Simulation summary

formula  symmetry  system  functional  remark  result
wurtzite ZnO  P63mc  vacancy of Zn, charge 0, spin 1, about Cs symmetry, nucleus: Zn with 4 O at 1.94 to 2.00 Å, 2.0 Å from the atom with the most spin, mean of 2 alike, the lower in isotropic coupling's size of 2 such  PBEsol on HSE06 geometries  -  C_Q(⁶⁷Zn) 12.1 MHz; Voronoi spin population of the atom 0.014 electrons
monoclinic InGaZnO4  P2/m  pair made of a Si-on-Ga substitution and an In monovacancy, Ga and Zn ordered in rows, charge -1, spin 1/2, on the In site with 6 O at a mean 2.19 Å, about C1 symmetry, nucleus: Zn with 5 O at 1.96 to 2.18 Å, 2.02 Å from the atom with the most spin  HSE06  -  C_Q(⁶⁷Zn) 7.03 MHz; quadrupolar asymmetry parameter η_Q 0.44; Voronoi spin population of the atom 0.006 electrons; s contribution to the site's PAW-sphere spin magnetisation -0.005 electrons; integrated p spin density inside the atomic PAW sphere -0.004 electrons; d contribution to the site's PAW-sphere spin magnetisation 0.014 electrons
beta-Si3N4  P63/m  Zn-on-Si substitution, charge 0, spin 1, about Cs symmetry, nucleus: Zn with 4 N at 1.89 to 1.99 Å, part of the defect, 1.95 Å from the atom with the most spin  PBEsol on HSE06 geometries  the sign means little, as η is near 1  C_Q(⁶⁷Zn) 11.8 MHz
β-Ga2O3  C2/m  Zn-on-Ga substitution, charge 0, spin 1/2, on the Ga site with 4 O at a mean 1.84 Å, about Cs symmetry, nucleus: Zn with 4 O at 1.89 to 2.02 Å, part of the defect, 2.02 Å from the atom with the most spin  r2SCAN on HSE06 geometries  -  C_Q(⁶⁷Zn) 26.2 MHz; Voronoi spin population of the atom 0.036 electrons